First-principles data

1. Mn₂SbCl [P4mm]: rev-vdW-DF2 (remark: doubtful) electronic density of states near the Fermi level (within about 0.4 eV) 0.507 states/eV per atom